* Zr4As3P (R-3m): r2SCAN n(Zr 4d) per atom summed over filled states 3.1, centre of gravity of the occupied Zr 4d states with respect to the Fermi energy -3.34 eV, n(As 4s) per atom summed over filled states 1.5, centre of gravity of the occupied As 4s states with respect to the Fermi energy -11.89 eV, n(As 4p) per atom summed over filled states 3.8, centre of gravity of the occupied As 4p states with respect to the Fermi energy -3.93 eV